The (01-114) surface of BaNb2O3(PO4)2 in R-3c (ending in O over half a plane of O and O) was studied in r²SCAN, where its perpendicular relaxation of the outermost oxygen atoms away from the slab's central plane equals -0.26 Å.
O vacancy in MgZn2(AsO4)2 in P21/c (site 4e at 0.28 0.64 0.46) was studied in r²SCAN with HSE06 band edges (remark: further charges may be stable), where its E(+2/0) - E$_{VBM}$ equals 2.18 eV and its E$_{CBM}$ - E(+2/0) equals 2.71 eV.
Sr on Hf's site next to Ta on Hf's site in HfZrO4 in Pc (an ordered alloy) was studied in PBE0, where its E(-1/-2) - E$_{VBM}$ equals 5.40 eV and its E(-2/-3) - E$_{VBM}$ equals 5.68 eV.
Within PBE0, C on Si's site next to interstitial F in α-quartz SiO2 in P3221 (remark: C_Si–F_i(0) can rearrange into a lower defect; C_Si–F_i can rearrange into a lower defect) is found to have an E(0/-2) - E$_{VBM}$ of 6.14 eV.
the Ba$_2$SnTe$_2$S$_2$(001) surface in No. 11 (outermost layer Ba, subsurface Te, from the bulk band edges) was studied in r²SCAN+rVV10, where its EA equals 2.64 eV.
the VAs$_2$(10-1) surface in No. 12 (outermost layer As, subsurface As and V) was studied in r²SCAN, where its isotropic part of the surface stress tensor (positive for tension) equals 1.9 N/m.
Within r²SCAN, a neutral O vacancy in Ca3Zn3Te2O12 in Ia-3d (O-rich) is found to have a defect formation energy of 3.59 eV.
Within r²SCAN, a dilute Cu solute in ZrNiBi in F-43m (remark: it replaces Bi) is found to have a solution energy E$_{sol}$ at solute saturation of -1.30 eV and a solute misfit volume of -11.9 Å³ per solute atom.
P$_\text{As}$ in Ti$_2$RhIrAs$_2$ in No. 6 (1b site (0.62, 0.5, 0.38), under growth conditions most favorable to the defect) was studied in r²SCAN with HSE06 band edges, where its charge-state 0 formation energy (E$_F$ at the VB maximum) equals 0.44 eV.
Within r²SCAN, the SrCaZnIn(111) surface in No. 216 (outermost layer Sr, subsurface In and, on the other side, outermost layer Zn, subsurface Ca) is found to have a mean surface excess energy per unit area of 0.61 J m-2 and an average isotropic surface stress (positive = tensile) of 1.0 N/m.
Within r²SCAN+rVV10 with HSE06 band edges, Bi vacancy in Bi4Se3S3 in Pmc21 (site 2a at 0 0.09 0) is found to have an E(+3/+1) - E$_{VBM}$ of 0.44 eV, an E$_{CBM}$ - E(+3/+1) of 1.24 eV, an E(+1/-3) - E$_{VBM}$ of 0.79 eV and an E$_{CBM}$ - E(+1/-3) of 0.89 eV.
Ag vacancy (Vac$_\text{Ag}$) diffusion in Sr$_2$Ag$_2$SeSF$_2$ in No. 99 (ion charge: 1, path: the easiest) was studied in HSE06 on a learned potential's paths, where its activation energy for migration equals 0.06 eV.
A random mixed crystal of GdV$_x$Ga$_{1-x}$O$_3$ (x = 0.125) in No. 62 was studied in r²SCAN+U, where its formation energy from the elements equals -3.05 eV per atom.
Within r²SCAN, an As$_\text{Si}$-C$_\text{Si}$ pair in zincblende SiGe (chemically ordered alloy) (remark: As_Si–C_Si(+1) can rearrange into a lower defect; C_Si(0) can rearrange into a lower defect) is found to have a binding energy E$_b$ (positive = bound) for (As$_\text{Si}$-C$_\text{Si}$)[+1] formed from As$_\text{Si}$[+1] + C$_\text{Si}$[0] of 0.05 eV.
the CsNH$_2$SO$_3$(10-2) surface in No. 14 (outermost layer a half-occupied layer of H, subsurface N, a half-occupied layer of H and O) was studied in r²SCAN, where its isotropic part of the surface stress tensor (positive for tension) equals 0.1 N/m.
A random mixed crystal of In$_{1.75}$Ga$_{5.25}$Te$_{10}$ in No. 155 was studied in r²SCAN+rVV10, where its formation energy from the elements equals -0.39 eV per atom.